Computed values

compound, space group, system, functional, electron work function [eV]
Cs6Pt5 intermetallic, R-3, (02-21) surface plane, r2SCAN, 1.48
ScVRu2 intermetallic, P4/mmm, (100) surface plane, r2SCAN, 3.56
Ta20N19, R-3m, (10-14) surface, r2SCAN, 5.12
V3C, Cmcm, (131) surface, r2SCAN, 3.84
bismuth selenide BiSe2, P-3m1, (02-21) surface plane, r²SCAN+rVV10, 4.71
barium platinum silicide BaPtSi, P213, (210) surface plane, r2SCAN, 3.03
zirconium silver hydride ZrAgH, P4/nmm, (001) surface plane, r2SCAN, 3.84
FeIrSi, Pnma, (100) surface, r2SCAN, 4.29